intermediate in the aqueous cleavage of the Hf-O bond of Hf(OH)3-OAl(OH)2(H2O) (a cluster model of doped or mixed HfO2) by H3PO4, 3 further explicit waters, etchant at 1 mol/L, a path on which the metal first binds the new group; at this point: with the bond whole and a new group other than water on the metal / ωB97M-V/SMD//B3LYP-D4 / Wiberg bond order (WBO) of the hafnium–oxygen bond to the leaving group: 0.49 / intrinsic atomic orbital partial charge on the central hafnium atom: 1.75 e / IAO partial charge of the leaving oxygen atom: -0.83 e